Calculated properties

15R-SZn (R3m), ε_biax = -0.8% in the (0001) plane
functional: DFT-PBEsol
static permittivity: 8.8
lab value: unstrained SZn (cubic, F-43m): static permittivity = 8.2 (single crystal, free (constant stress))